Simulation summary

- Nb₂FeB₂ [Pbam]: DFT-r2SCAN mass density 7.61 g/cc, atomisation energy per atom 6.63 eV/atom, D(EF) 0.268 per eV per atom
- Sc₂Rh₃Sn₃ [P6₃/mcm]: DFT-PBE mass density 8.04 g/cc, energy above the convex hull of competing phases 115 meV per atom, atomisation energy per atom 5.01 eV/atom, D(EF) 0.63 per eV per atom